At the DFT-r2SCAN level, hexagonal Ga2NiHf6 in #189 shows a density ρ of 12.21 g/cm³, an E_hull (compound itself excluded from the hull) of -3 meV per atom, a cohesive energy Ec of 5.81 eV/atom and an electronic DOS g(EF) of 0.86 per eV per atom. According to r2SCAN+U, NiMnTeO6 in P42nm has a density ρ of 6.05 g/cm³. At the DFT-r2SCAN level, rhombohedral TaFeMn2O6 in #148 shows a maximum local moment m_max of 4.09 Bohr magnetons, a saturation magnetisation μ_0M_s of 0.00 T and an energy by which FM order is favored over the best competing order of -210 meV per magnetic atom. According to DFT-r2SCAN, tetragonal FeNb2B2 in #127 (spin polarisation off) has a ΔEf of -0.53 eV/atom. At the r2SCAN+rVV10 level, orthorhombic ordered In0.75Al0.25As0.5P0.5 in #26 shows a ΔEf of -0.42 eV/atom. At the DFT-r2SCAN level, tetragonal Rh5CoMg2B2 in #127 shows a density ρ of 8.50 g/cm³, an E_hull (compound itself excluded from the hull) of -48 meV per atom, a cohesive energy Ec of 5.29 eV/atom and an electronic DOS g(EF) of 0.43 per eV per atom. According to r2SCAN+rVV10, tetragonal HfCe2O6 in #139 has a density ρ of 8.26 g/cm³, an E_hull (compound itself excluded from the hull) of 74 meV per atom and a cohesive energy Ec of 7.34 eV/atom. According to DFT-r2SCAN, hexagonal Co4LuB in #191 has a total magnetic moment per atom of 0.80 μB per atom. Experimentally, it has a saturation moment per atom of 0.357 μB. At the DFT-HSE06 level, monoclinic Sc2Cu2PbO5 in #11 shows a theoretical VBM–CBM gap of 2.32 eV. At the DFT-PBE level, tetragonal NiCo2MgC in #123 (compare: mixture) shows a volume per atom (PBE) of 10.81 Å^3/atom, a ΔEf (PBE) of -0.096 eV/atom and a highest PBE-calculated magnetic moment on any atom of 0.00 Bohr magnetons. At the r2SCAN+rVV10 level, trigonal MoTeSe in #156 shows a density ρ of 7.24 g/cm³, an E_hull (compound itself excluded from the hull) of 31 meV per atom and a cohesive energy Ec of 4.23 eV/atom. At the r2SCAN+D4 level, Hg5Al2Cl8 in P-1 shows a ΔEf of -1.18 eV/atom. According to DD-r2SCANH, chalcopyrite magnesium silicon nitride in #122 has a theoretical VBM–CBM gap of 5.78 eV. As measured, MgSiN2 (Pna21) has a band gap of 5.6 eV (X-ray emission and absorption). At the DFT-HSE06 level, rhombohedral Be4ZnS5 in #160 shows a theoretical VBM–CBM gap of 3.45 eV. At the r2SCAN+rVV10 level, monoclinic CuPbK2Cl6 in #14 shows a total magnetic moment per atom of 0.00 μB per atom. At the DFT-HSE06 level, antifluorite disodium selenide shows a theoretical VBM–CBM gap of 3.05 eV. According to r2SCAN+U, rhombohedral PtNi3Na3O8 in #148 has a ΔEf of -1.26 eV/atom. According to r2SCAN+U, LiFeSiO4 in Pc has a density ρ of 3.04 g/cm³ and an E_hull (compound itself excluded from the hull) of 69 meV per atom. According to DFT-HSE06, tetragonal AuCsF3 in #139 has a theoretical VBM–CBM gap of 1.78 eV. According to r2SCAN+rVV10, monoclinic Fe2Mn5S8 in #5 has an average volume per atom of 20.7 Å^3/atom. At the DFT-HSE06 level, triclinic CdTl3SbO5 in #1 shows a theoretical VBM–CBM gap of 2.19 eV. At the r2SCAN+rVV10 level, belloite (CuOHCl) shows a ΔEf of -0.92 eV/atom. At the DFT-r2SCAN level, tetragonal Pb2Tl4Rh3 in #140 shows a shear elastic modulus of 31 GPa and a modulus of elasticity of 83 GPa. At the DFT-r2SCAN level, tetragonal Bi3Ca2Ba4 in #139 shows a total magnetic moment per atom of 0.03 μB per atom.